| compound | theory | transition-state Ru–C bond length for the bond being broken [Å] | rigid-slab imaginary frequency at the first-order saddle point, given as a positive number [1/cm] | Bader charge on the adsorbate in the transition state (net) [e] | zero-point energy contribution to the forward activation barrier [eV] |
|---|---|---|---|---|---|
| the reaction Ru(CH2CHCHCH)* → Ru* + CH2CHCHCH* on Ru(10-15) | rev-vdW-DF2 | 2.61 | 145 | -0.61 | -0.05 |